Simulation summary

Compound & Space group & Case & Theory & Remark & Result \\
\hline
NaMg$_{2}$AlSeS$_{3}$ & Cm, no. 8 & -1% biaxial strain in the (010) plane & GLLB-SC & doubtful & harmonic mean of the directional hole effective masses 1.972 m₀ \\
Hg$_{2}$InAlCl$_{4}$ & Cm, no. 8 & - & DFT-r2SCAN & - & harmonic mean of the directional hole effective masses 0.236 m₀; Hill-averaged shear modulus G$_{H}$ 2.51 GPa; E$_{VRH}$ 6.91 GPa; ν$_{VRH}$ 0.379; v$_{L}$ (polycrystal) 1.689 km/s \\
C$_{4}$H$_{4}$I$_{2}$HgN$_{2}$ & C2/c, no. 15 & on the lattice of C4H4Br2HgN2 & DFT (LDA) & - & harmonic mean of the directional hole effective masses 0.361 m₀ \\
Y2SeO6 & I-42m & - & DFT-PBEsol & doubtful & harmonic mean of the directional hole effective masses 2.200 m₀ \\
Ga4Se3S & Cm & - & SCAN & - & harmonic mean of the directional hole effective masses 0.348 m₀ \\
ZnAs$_{2}$Te & R3m, no. 160 & +1% biaxial strain in the (0001) plane & r2SCAN+D3(BJ) & - & harmonic mean of the directional hole effective masses 0.277 m₀; E$_{strain}$ 1.680 meV atom⁻¹; average in-plane stress (σ$_{xx}$ + σ$_{yy}$)/2 (tensile > 0) 1.142 GPa \\
Pb$_{2}$SnZnS$_{4}$ & Pm, no. 6 & at 4 GPa & DFT-PBEsol & - & harmonic mean of the directional hole effective masses 0.414 m₀ \\
tetragonal CHN & - & at 2 GPa & MGGAC & doubtful & harmonic mean of the directional hole effective masses 2.368 m₀ \\